DD-PBE0 on HSE06 geometries run on beta-Ga₂O₃ [C2/m, no. 12], S-Zn pair (S_O–Zn_Ga), charge 0, spin 1/2, on the Ga site with 4 O at a mean 1.84 Å and the O site with 3 Ga at a mean 1.91 Å, about Cs symmetry, nucleus: O with 3 Ga at 1.84 to 1.95 Å, 2.89 Å from the atom with the most spin, mean of 2 alike (remark: this charge is never the stable one) finished: a_iso(¹⁷O) = -13.9 MHz, A_dip(¹⁷O) (A∥ = A_iso + 2A_dip) = -7.08 MHz, ¹⁷O CQ = 5.25 MHz, net spin within the atom's Voronoi cell = 0.041 electrons
rev-vdW-DF2//r2SCAN+rVV10 run on m-HfO₂(1̄11) fluorinated to 18.3 F per nm², reaction Hf(OCH3)2* + F* + Si(CH3)3(OCH3)(g) → Hf(OCH3)3* + SiF(CH3)3(g) at a top Hf atom (originally bonded to 6 F; already out on the surface, 6.3 Å from its lattice site), 1.31 nm² supercell with the surface rebuilt (remark: not checked against measurements; includes a rearrangement of the surface; the surface has many rebuilt forms, and lower ones may exist; the surface is metastable, as it has a lower form) finished: ligand-uptake reaction energy = -0.32 eV
r2SCAN molecular dynamics run on freely suspended single-layer graphene, one impact of a neutral 50 eV Ar atom, 75° off-normal incidence, aimed along a line 1.77 Å from one top-layer C atom and 1.39 Å from another, substrate temperature 0 K (remark: one trajectory, not a mean) finished: maximum depth d_max of Ar below the topmost host atom (negative above it) = -1.94 Å, distance of closest approach between the projectile and any C atom = 2.07 Å, max. recoil energy (target C atoms) = 0.98 eV
HSE06 on r2SCAN geometries run on a-InGaZnO (In:Ga:Zn = 1:4:1), 48 Ga atoms, quenched structure 4, no defects (remark: such values missed their lab check; a learned potential made the glass) finished: mean absolute C_Q(⁷¹Ga) (all sites) = 16.4 MHz, magnitude of the ⁷¹Ga quadrupole coupling constant C_Q averaged over the 27 atoms with 4 O nearest neighbors = 17.1 MHz, magnitude of the ⁷¹Ga quadrupole coupling constant C_Q averaged over the 19 atoms with 5 O nearest neighbors = 15.6 MHz
r2SCAN ΔSCF run on amorphous InGaZnO4, nearest metal to an H on metal at an O vacancy holding one H (charge -1; with two electrons trapped on metals) (remark: not checked against measurements; a learned potential made the glass; without the cell's charged background, about 0.2 eV higher per unit of positive charge; some sites may ionize in a larger cell; some sites include a lasting rearrangement of the glass; most sites are probably less stable than at charge +1) finished: mean Zn 2p core-level binding-energy shift over 24 Zn sites (relative to the Zn mean in the defect-free film) = 0.03 eV, Zn 2p CLS (min. of 24 Zn sites, site BE minus average Zn BE in the defect-free film) = -0.51 eV, Zn 2p core-level binding energy shift relative to the Zn average in the defect-free film (maximum over 24 sites where the atom is Zn) = 0.53 eV, Zn 2p core-level binding energy shift relative to the Zn average in the defect-free film, averaged over the 16 sites bonded to 3 O and 1 H = 0.10 eV, Zn 2p core-level binding energy shift relative to the Zn average in the defect-free film, averaged over the 7 sites bonded to 4 O and 1 H = -0.12 eV
r2SCAN+rVV10 run on bare Pt(111), C atom (bonded to O and Mo, and to Pt of the surface; one of 3 alike) of intact adsorbed Mo(CO)6, coverage 0.94 per nm² (remark: at best metastable, as a reacted form is lower) finished: C–O bond length = 1.17 Å, C–Mo bond length = 2.30 Å, bond length between adsorbate C and surface Pt = 1.94 Å, vertical distance above the highest heavy atom of the adsorbate-free surface = 2.1 Å
HSE06 ΔSCF on r2SCAN+rVV10 geometries run on α-cristobalite SiO₂(101) surface with 2.4 OSi(CH3)3 and 2.4 OH groups per nm², F atom (bonded to Ta) of intact adsorbed TaF5, 0.61 nm⁻² coverage (remark: not checked against measurements; one of several forms of this termination) finished: F 1s CLS relative to gas-phase TaF₅ (F bonded to Ta, averaged over 5 atoms) = -1.59 eV
r2SCAN+rVV10 run on (101̄4) facet of MnCl₂, top Mn atom (originally bonded to 5 Cl) carrying 2 OCH3 (the surface has 2 Cl fewer), 1.58 nm² surface cell finished: net Bader charge on the Mn atom = 1.46 e, total ligand charge by Bader partitioning = -1.42 e, outward displacement of the Mn atom = -0.03 Å, bond length from the Mn atom to its nearest bonded surface atom = 2.48 Å, number of remaining Mn–surface bonds = 3
HSE06 (partly with r2SCAN force constants) + T-matrix and Boltzmann transport run on ZnTe [F-43m], In on Zn's site, charge +1, no free-carrier scattering, 1e20 defects/cm³ (remark: the same calculation in r2SCAN missed its lab check on dopants that give free carriers; the defect's scattering is probably a little low; the change in the bonds probably reaches beyond the atoms calculated) finished: 200 K lattice thermal conductivity = 24.2 W m⁻¹ K⁻¹, 400 K lattice thermal conductivity = 11.5 W m⁻¹ K⁻¹, 600 K lattice thermal conductivity = 7.05 W m⁻¹ K⁻¹
r2SCAN+rVV10 with PBEsol's Born charges and ε∞ run on Ba- and O-deficient BaZrO₃ perovskite (1 V_Ba and 1 V_O in 8 formula units), lowest-energy configuration found, zero stress, Amm2, pseudocubic axes a ≤ b ≤ c, single domain at 0 K, clamped strain (remark: this method missed its lab check) finished: lowest principal value of the static dielectric constant κ = 33.1, median eigenvalue of the static permittivity tensor εs = 35.2, ε_static (largest eigenvalue) = 36.2
r2SCAN+rVV10 + transition-state theory with a kT/h prefactor run on near-interface Si dangling-bond defect backed by one Si and two O in SiO₂ on Si(111), 1.4 Å into the amorphous SiO2 from interface 1, total charge 0, reaction: Si-H + HF → Si-F + H2 (remark: one path at one site in one model; the products have a lower arrangement; not checked against measurements) finished: log10(k_reverse [s⁻¹]) at 125 °C, incl. ZPE = -11.9, log10(k_reverse [s⁻¹]) at 400 °C, incl. ZPE = -1.5
LDA on r2SCAN+rVV10 geometries run on shorted FeCAP made of (111)-oriented Pca21 ZrO₂ and Ru(0001) electrodes, 6 cation planes thick, hcp Ru strained to fit the film, abrupt single-domain model, polarization counted from cubic fluorite, with 1/2 O removed for each outermost cation at its top interface, polarized toward the top interface (remark: not checked against measurements) finished: change in electron barrier height at the top interface relative to the stoichiometric interface = -0.39 eV
r2SCAN+rVV10 run on polar orthorhombic (Pca21) ZrO2, (101) film at +3% biaxial strain, uniform polarization reversal through the tetragonal structure (remark: not checked against measurements; the tetragonal structure is distorted) finished: switching barrier Eb = 8.4 meV per formula unit, half of the polarisation reversal 2P_s along the c-axis = 41.8 μC/cm², Ps along the film normal = 29.3 μC/cm²
DFT-r2SCAN run on non-crystalline In₂O₃, O atom (bonded to 3 In at 2.08 to 2.23 Å), quenched structure 7, no defects (remark: such values missed their lab check; a learned potential made the glass) finished: NQCC C_Q for ¹⁷O = -3.48 MHz, EFG tensor asymmetry = 0.55
r2SCAN+rVV10 run on (001) facet of SnF₄, ligand transfer F* + AlCl(CH3)2 → CH3* + AlFCl(CH3), which hands CH3 to a top Sn atom (originally bonded to 6 F), 1.65 nm² surface cell (remark: this method missed its lab check on barriers; a higher saddle may lie on the way; the barrier may be largely the molecule's release from another site) finished: forward activation barrier starting from the adsorbed reactant = 0.57 eV, apparent activation barrier relative to the separated reactants = -0.35 eV, reverse barrier from the adsorbed products = 2.68 eV, overall barrier height with desorption, max(Ej − Ei) for state j after state i = 1.20 eV
harmonic transition-state theory on rev-vdW-DF2 run on loss of one Cl atom from adsorbed AlCl₂F to the surface, forming AlClF* and Cl*, on Al-terminated Ni₂Al₃(101̄1) (remark: this method missed its lab check on barriers) finished: base-10 logarithm of the forward reaction rate constant in s⁻¹ at 200 °C = 8.0, base-10 logarithm of the forward reaction rate constant in s⁻¹ at 300 °C = 8.9, base-10 logarithm of the forward reaction rate constant in s⁻¹ at 400 °C = 9.5, log10 of the site-normalized backward rate constant in s⁻¹ at unit coverages, 300 °C = 9.6, log10 of the reactive sticking probability at 300 °C = 0.0
r2SCAN on HSE06 geometries run on monoclinic HfO₂, Ca-Si pair (Ca_Hf–Si_Hf), charge state -1, total spin 1/2, approximate point group C1 (remark: this charge is never the stable one) finished: total calcium spin population = 0.00 electrons, total hafnium spin population = -0.02 electrons, total oxygen spin population = 1.02 electrons, total silicon spin population = 0.00 electrons
DFT-r2SCAN run on a-InGaZnO (In:Ga:Zn = 2:1:3), O atom (bonded to 3 In and 1 Zn; 2.65 Å from the defect) at an O vacancy (charge 0; the missing O was bonded to 2 In and 2 Zn; nearest metals Zn at 1.4 Å, In at 1.8 Å, Zn at 1.9 Å, In at 2.5 Å and In at 3.5 Å) (remark: not checked against measurements; a learned potential made the glass; with the core hole its sign may differ) finished: ΔEB(O 1s, initial state) with respect to the pristine-film O average = 0.20 eV, initial-state O 1s core-level binding energy shift relative to the same atom in the defect-free structure = -0.03 eV
DFT-HSE06 run on CuAu-I ordered InGaAs2 [P-4m2], Cd on Ga's site, an ordered alloy, in its lowest form at each charge (remark: not checked against measurements) finished: lowest diagonal component of the elastic dipole tensor in its principal axes, for charge state -1 and a Fermi level at the valence band edge (positive if it swells the crystal) = 3.5 eV, intermediate principal value of the elastic dipole tensor (positive = expansive) for charge state -1, Fermi level at the VBM = 3.5 eV, largest elastic dipole eigenvalue at charge -1, Fermi energy at the valence-band maximum (positive if the lattice expands) = 5.2 eV
DFT-HSE06 run on HfO₄Si [I4₁/amd, no. 141], B-Si pair (B_Si–Si_Hf), energetically preferred configuration in each charge state (remark: the supercell may bias an open shell's anisotropy; not checked against measurements) finished: rate of change of the formation energy with equibiaxial tensile strain in (001), charge -2, Fermi level at the top of the valence band = 55 meV/%, rate of change of the formation energy with uniaxial-stress tensile strain along [100], q = -2, Fermi energy at the valence band edge, lowest value over orientations = -19 meV/%, formation energy change per unit tensile strain under [100] uniaxial stress, highest value over orientations, q = -2, EF at the valence band maximum = 71 meV/%
transition-state theory on r2SCAN+rVV10 run on glassy La₂Si₂O₇, one Kr atom, in the limiting constriction of one cell, whose centre lies 1.98 Å from the nearest atom of the undistorted network, shortest contact 2.78 Å for Kr···O (remark: not checked against measurements; a learned potential made the glass; bonds of the glass change; the gas only turns or shifts at the saddle; a lower path may be missing; uncertain by an order of magnitude or more; a real film may be far more permeable) finished: log₁₀[P/(mol m⁻¹ s⁻¹ Pa⁻¹)] (that cell, dilute gas, 25 °C) = -71.3, log₁₀[P/(mol m⁻¹ s⁻¹ Pa⁻¹)] (that cell, dilute gas, 200 °C) = -50.1, log₁₀[P/(mol m⁻¹ s⁻¹ Pa⁻¹)] (that cell, dilute gas, 400 °C) = -39.4, log₁₀[P/(mol m⁻¹ s⁻¹ Pa⁻¹)] (that cell, dilute gas, 900 °C) = -28.6
HISS + one-dimensional multiphonon theory with HSE06 coupling run on 4H-CSi, F-vacancy pair (F_C–Vac_C), C(k) and C(k) sites, total magnetization 1 μ_B (q = +2) and 0 μ_B (q = +1), metastable structure at q = +1 (remark: from an extrapolated curve; other routes probably dominate; such values missed their lab check badly, and real capture can be far faster) finished: electron capture cross-section σn at 300 K via direct multiphonon emission, defect charge q = +2 before capture = 1.2e-20 cm²
DD-RSH-CAM run on Bi₃SbTe₆ [R3̄m, no. 166], interstitial B (Bᵢ), ordered phase of the alloy (remark: a lower state may be missing; a further charge may be stable; this method missed its lab check) finished: lowest stable charge state q = 0.00 e
HSE06-D3(BJ)//r2SCAN+rVV10 run on (001) facet of CuCl₂, reaction Cu* + 2 Cl* + Hdmae(g) → Cu vacancy + CuCl(dmae)(g) + HCl(g) (dmae = 2-dimethylaminoethoxide) at a top Cu atom (originally bonded to 4 Cl), 1.67 nm² surface cell (remark: r2SCAN+rVV10 missed its lab check on which materials etch; a lower magnetic state may exist; its electronic state is in doubt) finished: net reaction energy per atom removed = 3.45 eV